formula, symmetry, case, theory, remark, result, observed
YAg16Ga7B8S32, I-4, -, r2SCANh, -, magnetic moment 0.00 μB per atom, -
Ga₂PdTb, "Cmcm, orthorhombic", (041) surface, r²SCAN, -, surface energy 1.35 J/m², -
CuKSn₃, "I4mm, tetragonal", NSP calculation, r2SCAN+rVV10, -, density 5.91 g/cm³; cohesive energy 3.25 eV/atom; states at Fermi level 0.319 per eV per atom, -
LaRu3B2, P6/mmm, (10-10) surface, r²SCAN, "on (10−10), O next to La, H to Ru", barrier to splitting adsorbed H2O in r2SCAN 0.47 eV; transition-state energy for splitting H2O in r2SCAN -0.503 eV, -
SnGe7, P-43m, interstitial Mg, r²SCAN, sensitive to the k-mesh, binding energy of one added Mg atom -1.71 eV; voltage for one added Mg atom -0.85 V, -
Cu₂MgSiTe₄, "I4̄, tetragonal", -, r²SCAN, -, electronic permittivity by r2SCAN 9.70, -
GdKSe₄, "P4/nbm, tetragonal", -, r²SCAN, -, volume 27.4 Å³ per atom, -
Ca3La2Ag3VF18, Pm, -, r²SCAN, -, density 5.09 g/cm³; energy above competing phases 79 meV/atom; cohesive energy 5.04 eV/atom, -
Ba₃InIr, "P2₁/c, monoclinic", -, r²SCAN, -, theoretical band gap 0.00 eV, -
AlB₂Ir₅Mg₂, "P4/mbm, tetragonal", (110) surface, r²SCAN, -, adsorption energy of CO by r2SCAN -2.34 eV, -
LaOSbZn, "P4/nmm, tetragonal", (102) surface, r2SCAN+rVV10, -, ionization energy 3.50 eV, -
La2MgAl3, R-3m, (21-31) surface, r2SCAN+rVV10, -, work function 3.21 eV, -
half-Heusler PdSbSc, -, -, r²SCAN, -, shear modulus 51 GPa; Young's modulus 132 GPa, -
GeSe₄Sr₂, "P2₁/m, monoclinic", (101̄) surface, r2SCAN+rVV10, -, ionization energy 4.39 eV, -
Al₃Mn₄V₂, "I4/mmm, tetragonal", -, r²SCAN, -, density 5.39 g/cm³; energy above competing phases 85 meV/atom; cohesive energy 3.94 eV/atom; states at Fermi level 0.50 per eV per atom, -
BiInSe₃, "R3m, rhombohedral", -, vdW-DF3-opt2, -, volume 27.0 Å³ per atom, -
double perovskite Ba2MnWO6, Fm-3m, -, r2SCAN+U, -, magnetic moment 0.00 μB per atom, -
AsKPt, "P2₁3, cubic", (100) surface, r²SCAN, -, adsorption energy of H by r2SCAN -0.39 eV; adsorption energy of CO by r2SCAN -1.59 eV; adsorption energy of H less that of CO by r2SCAN 1.20 eV, -
YAM (Y₄Al₂O₉), "P2₁/c, monoclinic", Fe-for-Al substitution (Fe_Al), "the study of a defect (r2SCAN, along one configuration coordinate)", -, "width of the defect's emission band at half its height, at 300 K 0.71 eV; defect's Huang-Rhys factor 19.3", -
Mo, Im-3m, dilute Sb solute, r²SCAN, -, heat of solution of Sb on Mo's site 0.64 eV; heat of solution of Sb on Mo's site at saturation 0.64 eV; change of volume by one atom of Sb on Mo's site 3.6 Å³, -
YPb2, I4/mmm, -, r²SCAN, -, magnetic moment 0.21 μB per atom, -
PbFCl-type PrOCl, P4/nmm, -, HSE, 4f levels left out, theoretical least direct gap 5.92 eV, -
CdCu₂S₂Se₂Sn, "C2, monoclinic", F interstitial (Fᵢ), "the study of a defect (r2SCAN, against HSE06's band edges)", -, "defect's formation energy in mid-gap, under the growth that favours it 1.20 eV; interstitial's formation energy in mid-gap, from its element -2.14 eV", -
ordered Hf₁.₅Zr₀.₅N, "C2/m, monoclinic", -, r²SCAN, -, volume 15.7 Å³ per atom, -
Gd2Zn, I4/mmm, (107) surface, r²SCAN, -, surface energy 1.03 J/m², -
Mg₂Ni₂O₉Ta₂, "P3̄c1, trigonal", -, r2SCAN+U, -, density 6.97 g/cm³; energy above competing phases 20 meV/atom, -
wurtzite ZnS, P63mc, (10-10) surface, r2SCAN+rVV10, -, ionization energy 6.24 eV, ZnS (phase not stated): ionisation energy = 7.5 eV
InGaAsP, Pmm2, -, r2SCAN+rVV10, -, magnetic moment 0.00 μB per atom, -
defect chalcopyrite zinc aluminum selenide, -, (101) surface, r²SCAN, may be polar, surface energy 0.53 J/m², -
Ca3FeAlHf2SiO12, I-42d, -, r2SCAN+U, -, magnetic moment 0.00 μB per atom, -
GaN₃Zr₄, "P6₃/mmc, hexagonal", (101̄1) surface, r²SCAN, -, surface energy 1.98 J/m², -
InS₃Sb, "Pnma, orthorhombic", -, r2SCAN+rVV10, -, magnetic moment 0.00 μB per atom, -